First-principles data

Within r2SCAN+rVV10, the reaction Si-Si + CH3OH → Si-OCH3 + H-Si of one molecule with one Si-Si bond in a-Si:H (10% H, H12Si108 cell) (at one 2.45 Å bond picked for a low transition state, with the attacked Si bonded to 1 H and 3 Si, and the leaving Si to 4 Si at angles of 109°, 119° and 122° to the bond) (remark: this method missed its lab check on reaction energies; a learned potential made the glass; some cells of the glass have a lower form; includes a settling of the glass itself) is found to have an energy change on reaction, starting from the free gas and the gas-free glass (negative when favoured) of -2.04 eV. An H atom (of a hydroxyl; nearest O at 0.968 and 2.18 Å; its O has Zn at 1.98 Å (which has 4 O), Ga at 2.03 Å (5 O)) at interstitial H (charge +1; as a hydroxyl; nearest metals Zn at 2.3 Å, Ga at 2.4 Å, Zn at 2.8 Å, Ga at 3.0 Å and Ga at 3.1 Å) in non-crystalline Ga-Zn oxide of metal composition Ga:Zn = 2:1 was studied in r2SCAN meta-GGA (remark: such values missed their lab check, which had only other elements; a learned potential made the glass), where its ²H quadrupole coupling constant C_Q equals 0.292 MHz and its quadrupole asymmetry parameter η equals 0.04. Within HSE06 hybrid DFT, cerium replacing zirconium in tetragonal ZrSiO4 in I4_1/amd is found to have a d_min(Ce–O), q = 0 of 2.22 angstrom, a cerium displacement from the lattice site in the 0 charge state of 0.00 angstrom, a d_min(Ce–O), q = -1 of 2.29 angstrom and a cerium displacement from the lattice site in the -1 charge state of 0.00 angstrom. Zn on Al's site near the interface of amorphous Al2O3 on amorphous InGaZnO4 (0.0 Å into the amorphous InGaZnO4 from interface 1, at a site bonded to 5 O) was studied in HISS (remark: one site in one model; a metastable level in HSE06; the same calculation in HSE06 missed its lab check), where its (0/-1) charge transition level above the a-InGaZnO4 VBM equals 1.73 eV. A C atom (in C3H8N; bonded to 3 H and N) of the adsorbed product of the step Hf(NEtMe)4 → Hf(NEtMe)3* + NEtMe* on bare α-quartz SiO2(0001), closed by siloxane bridges (coverage 0.70 × 10¹⁴ cm⁻²) was studied in HSE06 ΔSCF on r2SCAN+rVV10 geometries (remark: not checked against measurements; the product may have lower forms), where its C 1s core-level shift (CLS) vs. C bonded to 3 H and N in gas-phase TEMAH, averaged over 4 such atoms equals 0.86 eV. Within r2SCAN+rVV10//rev-vdW-DF2, the surface reaction Al(C2H5)3Br* + ZrBr3* → Al(C2H5)2Br* + Zr(C2H5)Br3* on Al-terminated D0_23-ZrAl3(110) (remark: the same calculation in rev-vdW-DF2 missed its lab check) is found to have a reaction barrier referenced to the separately adsorbed reactants of 0.34 eV. Within r2SCAN meta-GGA, an O atom (bonded to 2 Ga and 1 Zn at 1.81 to 1.96 Å) in non-crystalline Ga-Zn oxide of metal composition Ga:Zn = 1:1 (quenched sample no. 5, free of defects) (remark: such values missed their lab check; a learned potential made the glass) is found to have a NQCC C_Q for ¹⁷O of 4.81 MHz and a quadrupole asymmetry parameter η of 0.28. A C atom (in C6H17N2Si; bonded to 3 H and N; C-N 1.50 Å; one of 3 alike) of reacted SiMe2(NMe2)2 (split into C6H17N2Si (on N and Si) and H (on N)) on pristine (0001) facet of β-phase Si3N4 (coverage 0.67 × 10¹⁴ cm⁻²) was studied in r2SCAN on r2SCAN+rVV10 geometries (remark: the surface is metastable, as it has a lower form; other products may be lower), where its ground-state QTAIM charge of C equals 0.31 e, its Bader charge of C with the core hole (hole charge included) equals -0.80 e, its adsorbate Bader electron gain in the core-hole state (overstates charge transfer) equals 0.17 and its difference between the highest and lowest initial-state C 1s shifts of like atoms equals 0.57 eV. Within r2SCAN molecular dynamics, the As knock-on in GaInAs2 (ZB with CuAu ordering, 2 Ga + 2 In nearest neighbours, 144-atom cell, 0 K, PKA direction [0.53 -1 -0.79], 57° off the nearest-neighbour bond, straight-line miss distance 1.5 Å at the In atom 4.7 Å ahead, single run at 11.9 eV) is found to have a PKA displacement magnitude Δr(t = 7.09 fs) of 0.39 angstrom, a PKA displacement magnitude Δr(t = 9.17 fs) of 0.50 angstrom, a PKA displacement magnitude Δr(t = 13.43 fs) of 0.72 angstrom, a PKA displacement magnitude Δr(t = 17.82 fs) of 0.95 angstrom, a PKA displacement magnitude Δr(t = 27.02 fs) of 1.39 angstrom and a PKA displacement magnitude Δr(t = 41.72 fs) of 2.06 angstrom. Within r2SCAN meta-GGA, Pt on Ga's site in zinc-blende GaP in F-43m (in its lowest form at each charge) (remark: the spin is unsure; not checked against measurements) is found to have a (+1/0) charge transition level above the VBM of 0.16 eV, a pressure coefficient of the (+1/0) transition level relative to the valence band maximum of 1 meV/GPa and a ∂(E_CBM − ε(+1/0))/∂P of -20 meV/GPa. A pair made of silicon replacing hafnium and titanium replacing hafnium in orthorhombic HfO2 in Pca2_1 (charge +1, spin 1/2, about C1 symmetry, nucleus: O with 1 Si at 1.83 Å and 2 Hf at 2.47 to 2.58 Å, with the most spin) was studied in HSE06 hybrid DFT (remark: a lower, rearranged state exists; the electron may be partly the host's own), where its smallest-magnitude principal value of the ¹⁷O hyperfine tensor equals 63.6 MHz, its intermediate-magnitude principal value of the ¹⁷O hyperfine tensor equals 64.1 MHz, its ¹⁷O HFC principal value A_ii (greatest in magnitude) equals -283 MHz and its core spin-polarisation contribution to A_iso(¹⁷O) equals 99.2 MHz. the reaction C2H4* → 2 CH2* on Al/Cu-terminated θ-CuAl2(101) was studied in harmonic transition-state theory on RPBE//rev-vdW-DF2 (remark: the saddle has no imaginary mode on a rigid slab), where its decadic logarithm of the forward rate coefficient in s⁻¹ at 200 °C equals 3.9, its decadic logarithm of the forward rate coefficient in s⁻¹ at 300 °C equals 5.5, its decadic logarithm of the forward rate coefficient in s⁻¹ at 400 °C equals 6.6, its log10 of the reverse rate constant in s⁻¹ at 300 °C, per site at unit coverages equals 8.3 and its log10 of the reactive sticking coefficient at 300 °C equals -12.0. F on O's site next to N on O's site in anatase TiO2 in I41/amd (charge +1, spin 1/2, about Cs symmetry, nucleus: O with 3 Ti at 1.91 to 2.00 Å, 2.79 Å from the atom with the most spin, mean of 2 alike) was studied in PBEsol on HSE06 geometries (remark: this charge is never the stable one), where its Fermi contact hyperfine coupling a_iso of ¹⁷O equals -7.78 MHz, its axial component of the ¹⁷O hyperfine tensor, (A∥ − A_iso)/2 equals -6.59 MHz, its ¹⁷O C_Q equals -0.69 MHz and its Voronoi atomic spin population ρ equals 0.043 electrons. Within r2SCAN meta-GGA, an O atom (bonded to 2 In and 1 Ga; to 1 In and 2 Ga without the defect; 1.91 Å from the defect) at an O vacancy (charge +2; the missing O was bonded to 2 In and 2 Ga; nearest metals In at 2.0 Å, Ga at 2.3 Å, Ga at 2.4 Å, In at 2.5 Å and In at 3.5 Å) in non-crystalline In-Ga oxide of metal composition In:Ga = 1:2 (remark: such values missed their lab check; a learned potential made the glass) is found to have a NQCC C_Q for ¹⁷O of 5.31 MHz and a quadrupole asymmetry parameter η of 0.47. Within HSE06-D3(BJ)//r2SCAN+rVV10 with a ωB97M-V cluster correction, the etch step (*Ge)2(*GeH)Ge• + C2F6(g) → (*Ge)2(*GeH)GeF + CF3(CF2)(g) (the dangling bond taking F from C2F6) on (2×1)-reconstructed Ge(100) surface with each dimer atom capped by a single H (simulation cell of 1.28 nm²) (remark: not checked against measurements) is found to have an adsorption energy E_ads before reaction (negative = exothermic) of -0.21 eV, a reaction energy from separated reactants to separated products of 0.61 eV, a reaction energy from separated reactants to adsorbed products of 0.36 eV and a desorption energy of the gas-phase product of 0.25 eV. An O atom (bonded to 2 In and 2 Zn; 3.65 Å from the defect) at an O vacancy with one H 3.8 Å away (charge -1; as H on metal; the missing O was bonded to 1 Ga and 2 Zn; the metals nearest to the vacant site are In at 1.6 Å, In at 1.8 Å, Zn at 1.9 Å, Zn at 3.5 Å and In at 3.6 Å) in a-InGaZnO (In:Ga:Zn = 5:1:3) was studied in HSE06 on r2SCAN geometries (remark: such values missed their lab check; a learned potential made the glass; it may ionize in a larger cell; metals trap two of the electrons, and in HSE06 such forms are almost never as stable as charge +1), where its NQCC C_Q for ¹⁷O equals 0.92 MHz. fluorine at the coincidence-lattice interface of ruthenium (0001) with the nitrogen-terminated (111) face of TiN (on the most open Ru position, 1 solute per 1.01 nm², 16:13 surface-cell ratio, 13.9° in-plane rotation, TiN under 0.3% and 0.3% strain) was studied in r2SCAN meta-GGA (remark: not checked against measurements; an idealized interface, with no sites tried inside the TiN), where its E_seg vs. substitutional solute in bulk Ru (E_seg < 0: segregation favored) equals -0.63 eV. The recoil ejection of O from the surface of clean Al(100) surface after addition of 0.8 O/nm² (outward normal impulse on an outermost oxygen atom bound to the surface via 3 aluminum neighbors, 1.27 nm² simulation cell at 0 K) was studied in RPBE on r2SCAN geometries (remark: the same calculation in r2SCAN missed its lab check on differences between elements' cohesive energies), where its energy to remove a neutral O atom to infinity without relaxation equals 6.87 eV. the reactant complex of the gas-phase protolysis HfF4 + CH3CH(CH3)OH → Hf(CH3CH(CH3)O)F3 + HF (singlet) was studied in ωB97X-D3(BJ), where its hydrogen–fluorine distance for the bond that the reaction forms equals 2.34 angstrom and its MBO of the H–F bond that forms in the reaction equals 0.00. Within DFT (PBEsol), the band of the Al-O stretch of O bonded to Al and three Zn (mixed with the motion of the slab's own bonds; one mode per cell) at the reacting site before the step AlMe2* → AlMe* + Me* (earlier: AlMe3 monomer dissociates at its bond to Me) on bare amorphous InGaZnO4 (1.2 nm² cell) (remark: such values missed their lab check in r2SCAN+rVV10; one small patch, and a learned potential made the glass) is found to have a harmonic vibrational wavenumber ν̃ of 656 cm^-1. Within r2SCAN meta-GGA, tetragonal W5Si3 in I4/mcm (W5Si3-type, uniaxial tension along [100], other stress components relaxed) (remark: not checked against measurements) is found to have a critical engineering strain ε_c at peak tensile stress of 17.5 %. An O atom (bonded to 3 In; 3.87 Å from the defect) at interstitial H (charge -1; as H on metal; nearest metals Zn at 1.7 Å, Zn at 1.8 Å, Ga at 3.1 Å, Zn at 3.1 Å and Ga at 3.2 Å) in a-InGaZnO (In:Ga:Zn = 3:2:1) was studied in r2SCAN meta-GGA (remark: not checked against measurements; a learned potential made the glass; usually not the lowest form at this charge; without the cell's charged background, about 0.2 eV higher per unit of positive charge; with the core hole its sign may differ), where its initial-state oxygen 1s core-electron binding energy minus its mean value in the film without defects equals -0.46 eV and its initial-state O 1s core-level shift (CLS) from the same atom's binding energy in the pristine structure equals -0.37 eV. An O atom (bonded to 2 Hf at 2.06 to 2.11 Å and 1 Zr at 2.07 Å; 2.4 Å from the defect's centre; 3.6 Å into the orthorhombic Hf0.5Zr0.5O2 from the electrode's outer plane that the polarization points away from) at F on O's site (1.4 Å outside the electrode's outer plane that the polarization points away from) in a stack of orthorhombic Hf0.5Zr0.5O2 slab between the (111) surfaces of two TiN electrodes was studied in PBEsol ΔSCF on r2SCAN geometries (remark: atoms' shifts narrowly missed their lab check; one small model of the interface; atoms move off their sites; the stack's own moments are left out; the shift's zero is unsure by a few tenths of an eV), where its O 1s XPS shift relative to the mean line of pristine orthorhombic-phase Hf0.5Zr0.5O2, 3 to 5.5 Å from the metal equals -0.38 eV, its initial-state part of the O 1s shift (relative to the mean line 3 to 5.5 Å from the metal in the orthorhombic Hf0.5Zr0.5O2 without the defect) equals -0.49 eV and its final-state (screening) part of the O 1s shift (relative to the mean line 3 to 5.5 Å from the metal in the orthorhombic Hf0.5Zr0.5O2 without the defect) equals 0.11 eV. Within RPBE on r2SCAN geometries, calcium diffusion by exchange with a vacancy in hexagonal VN in P-6m2 (on the V sublattice, in a pair with one V vacancy) (remark: not checked against measurements; a structure wasn't relaxed in its final electronic state; activation energies built on it missed their lab check) is found to have an activation energy for migration within the (001) plane of 2.50 eV, an upper bound on the 3D migration barrier of 2.71 eV and a highest transition-state energy among the impurity hops, referenced to the ground-state impurity–vacancy complex of 0.60 eV.